Simulation summary

[B3LYP] RhSeSO₈ (Cm), at 2 GPa: net magnetic moment = 0.09 μB/atom
[r2SCAN] SrCo₃B (Imma): net magnetic moment = 0.81 μB/atom
[SOGGA11] Mn2NiMoO6 (R3): net magnetic moment = 0.79 μB/atom
[AM05] Co₅PtCu (I4mm): net magnetic moment = 1.20 μB/atom
[r2SCAN] MnNi₄Ge₆ (I4̄2m): net magnetic moment = 0.40 μB/atom
[r2SCAN+SOC] Gd₃AlO (P4̄m2), at 3 GPa: net magnetic moment = 0.00 μB/atom
[r2SCAN] TiNb₂Mn₃ (P4/mmm), +3.6% uniaxial strain along [001], other dimensions held (remark: doubtful): net magnetic moment = 0.12 μB/atom
[WC] IrCoAl2 (P4/mmm): net magnetic moment = 0.05 μB/atom
[LDA] VTiNbS₆ (Cm), -2.25% uniaxial strain along [010], other dimensions held: net magnetic moment = 0.00 μB/atom
[r2SCAN] Cu₃P₂O₈ (P1̄) (remark: not the ground state; doubtful: two programs disagree under PBEsol): net magnetic moment = 0.23 μB/atom
[HSE06] Gd₃S₂F₄ (I4/mmm), +3% uniaxial strain along [001]: net magnetic moment = 2.34 μB/atom
[PBEsol] Ti₂Fe₂Ir₂SnAl (P4̄m2), -3% uniaxial strain along [110], other dimensions held: net magnetic moment = 0.12 μB/atom